Calculated properties

crystal & case & method & remark & result \\
\hline
amorphous InGaZnO$_{4}$ quenched at 270 K/ps & O atom (bonded to 4 Zn; 3.16 Å from the defect) at interstitial H (charge -1; as a hydroxyl; nearest metals Zn at 2.5 Å, Ga at 2.6 Å, Zn at 2.6 Å, Ga at 2.8 Å and In at 2.8 Å) & DFT (r2SCAN) & such values missed their lab check; a learned potential made the glass; it may ionize in a larger cell; metals trap two of the electrons, and in HSE06 such forms are almost never as stable as charge +1 & oxygen-17 quadrupolar coupling C_Q -2.58 MHz; quadrupolar asymmetry parameter η$_{Q}$ 0.70 \\
O$_{2}$CH⁻ + In(O$_{2}$CH) fragmentation channel in DEA to gaseous In(O$_{2}$CH)$_{2}$ & - & B2GP-PLYP-D3(BJ)//ωB97X-D3(BJ) & not checked against measurements & thermochemical threshold at 0 K -1.36 eV \\